DFT results

formula  symmetry  system  measured  functional  remark  result
GeSb2S4  R3m  +0.5% uniaxial strain along [0001]  -  r²SCAN+rVV10  -  computed smallest direct gap 0.258 eV
InGa₂AlO₆  Cm  -  -  DFT-LDA  -  hole mass (harmonic mean over directions) 5.302 m_e
La₃Y₃TaNbO₁₄  P1  -0.8% (001) biaxial strain  -  DFT (PBEsol)  doubtful  electron effective mass 1.72 m_e
LiCuS  P6₃/mmc  -  -  PBE+D3  -  electron effective mass 0.17 m_e
Sc₂InN₃  I4/mmm  -2.25% uniaxial deformation along [001]  -  DFT (PBEsol)  -  computed band gap 0.5 eV
Ti₃VSi₄  Pmmm  +2.4% uniaxial deformation along [100]  -  r2SCAN meta-GGA  -  computed band gap 0.0 eV
LiAgO  R3m  -  -  DFT-LDA  -  density of states within about 0.4 eV of the Fermi level 0.475 states/eV per atom
BaSrZr2O6  Cmcm  +1.6% biaxial strain in the (001) plane  -  r2SCAN meta-GGA  doubtful  hole mass (harmonic mean over directions) 3.184 m_e
Ga3Al2NSb4  Imm2  -  -  DFT (PBEsol)  -  density of states within about 0.2 eV of the Fermi level 0.135 states/eV per atom
TiNbAl₆  Cmmm  -1% uniaxial deformation along [100]  -  DFT (PBE)  -  lowest optical phonon at the zone centre (negative if imaginary) 157.9 cm⁻¹
Cr₂AlNbSe₆  R3  -  -  DFT (PBE)  doubtful: it includes the strain energy of another functional's geometry  formation energy -0.6 eV/atom
TaSi  I4₁md  -  -  DFT (PBE)  -  elastic Debye temperature 274.4 K
BaSnP2O8  C2/m  -4.5% uniaxial strain along [010]  -  vdW-DF-C09  -  electron effective mass 0.70 m_e
aluminum niobate  P2₁  -  -  SevenNet-l3i5 (machine-learned potential)  -  bulk modulus 202 GPa
tetragonal perovskite barium titanate  -  +0.5% uniaxial deformation along [100]  unstrained BaTiO3 (tetragonal, P4mm): smallest direct gap = 3.05 eV (single crystal, 298 K, from k^2 extrapolation, optical absorption edge)  GLLB-SC  -  computed smallest direct gap 4.046 eV
PdCu₅Sn₂  Pm  -  -  r2SCAN meta-GGA  -  shortest distance from Cu to its first shell of neighbours 2.573 Å; longest distance from Cu to its first shell of neighbours 2.939 Å